Task: estimate the r²SCAN+rVV10, averaged at 300 K result for RbPbBr3 (rubidium tribromoplumbate) (Cmcm, No. 63).
Answer: mean hole mass 0.73 mₑ

Q: What does r²SCAN+D4, averaged at 300 K give for YOI (yttrium oxide iodide) (C2/m, No. 12)?
A: The mean hole mass is 1.03 mₑ.